Simulation summary

Crystal & Symmetry & Case & Theory & Remark & Result \\
\hline
MnIrBe$_2$ & Fm$\bar{3}$m, cubic & - & r2SCAN & - & formation energy -0.54 eV per atom \\
HfZnSi$_2$ & C2/m, monoclinic & - & r2SCAN & - & magnetic moment per atom 0.00 μB/atom \\
Mn4Al11 & P-1 & double counting: fixed, bands: pbesol, kelvin: 600 & PBEsol+DMFT at 600 K with a fixed double counting & - & DMFT magnetic-ion character of the band-edge states (lesser of the two edge values, 0 if there is no gap or a broad band defines it) 0.00 % \\
ScNiCuGa & F$\bar{4}$3m, cubic & - & a learned potential, Reuss's bound at 300 K, on a structure that the potential relaxed and DFT didn't & - & K$_R$ (300 K, MLIP) 119.4 GPa \\
MgZn2Be2Te5 & P2221 & - & r²SCAN+rVV10 & - & formation energy -0.58 eV per atom \\
YGa$_3$O$_6$ & Pbca, orthorhombic & - & r2SCAN & - & D$_{calc}$ 5.47 g/cm3; energy relative to the most stable decomposition products 71 meV per atom; cohesive energy 5.47 eV per atom \\
Te$_2$S$_3$ & I4/mmm, tetragonal & - & r²SCAN+rVV10 & - & D$_{calc}$ 4.60 g/cm3; energy relative to the most stable decomposition products 271 meV per atom; cohesive energy 2.58 eV per atom; DOS at the Fermi level 0.47 per eV per atom \\
BiVO$_4$ & C222$_1$, orthorhombic & - & r2SCAN & - & formation energy -2.04 eV per atom \\
Bi$_2$Be$_3$Cl$_{12}$ & Amm2, orthorhombic & - & rev-vdW-DF2 & - & magnetic moment per atom 0.00 μB/atom \\
BaGe$_2$NbN$_5$ & P2$_1$, monoclinic & - & r2SCAN & - & D$_{calc}$ 5.25 g/cm3; energy relative to the most stable decomposition products 30 meV per atom; cohesive energy 5.14 eV per atom \\
Nb$_4$VTe$_4$ & P2/m, monoclinic & - & r2SCAN & - & maximum local magnetic moment 1.86 μ_B; saturation magnetisation μ_0M_s 0.00 T; Fermi-level spin polarization magnitude 0.00 %; energy by which FM order is favored over the best competing order -30 meV per magnetic atom \\
Fe3Co3Ir2 & Amm2 & - & r2SCAN & - & formation energy -0.10 eV per atom \\
Fe$_2$Ga$_2$Te$_5$ & Pmmn, orthorhombic & - & r²SCAN+rVV10 & - & formation energy -0.18 eV per atom \\
Ir$_2$WO$_6$ & P4$_2$/mnm, tetragonal & - & B3LYP & - & magnetic moment per atom 0.00 μB/atom \\
CuPt$_2$ScO$_6$ & P$\bar{1}$, triclinic & - & r2SCAN & - & D$_{calc}$ 8.80 g/cm3; energy relative to the most stable decomposition products 58 meV per atom; cohesive energy 5.07 eV per atom \\
SrGaSn5 & Cmc21 & - & r2SCAN & - & D$_{calc}$ 5.89 g/cm3; energy relative to the most stable decomposition products 12 meV per atom; cohesive energy 3.26 eV per atom; DOS at the Fermi level 0.02 per eV per atom \\
Cs$_2$Cd$_3$S$_6$ & C2/c, monoclinic & start: HSE06 & derived from G0W0@HSE06 & - & E$_g$(G0W0) − E$_g$(HSE06) 0.79 eV \\
Co$_4$Pd$_6$Pt$_4$Be & I4/mmm, tetragonal & double counting: fixed, bands: r2scan, kelvin: 600 & r²SCAN+DMFT at 600 K with a fixed double counting, paramagnetic & - & E$_g$ (DMFT, paramagnetic) 0.0 eV; maximum persistent local magnetic moment along one axis in the paramagnetic state (DMFT) 0.91 μ_B; largest DMFT instantaneous local moment m$_{inst}$ along the spin quantisation axis 1.66 μ_B \\
Ca$_4$SiO$_2$ & Cmmm, orthorhombic & - & r2SCAN & - & formation energy -1.82 eV per atom \\
Cu$_3$NiO$_6$ & C2/m, monoclinic & - & r²SCAN+U & - & maximum local magnetic moment 0.94 μ_B; saturation magnetisation μ_0M_s 0.00 T \\
Gd$_3$Y$_{13}$O$_{23}$ (1$\bar{3}$1) & P1, triclinic & - & r2SCAN & - & specific surface energy 1.02 J m-2 \\
MnRu3Si4 & R3 & - & PBEsol & the magnetic order is undecided & magnetic moment per atom 0.09 μB/atom \\
TeO$_2$ & P2$_1$/c, monoclinic & - & r²SCAN+rVV10 & - & energy relative to the most stable decomposition products 40 meV per atom \\
AgAsSe (100) & Pnma, orthorhombic & - & r²SCAN+rVV10 & - & specific surface energy 0.37 J m-2 \\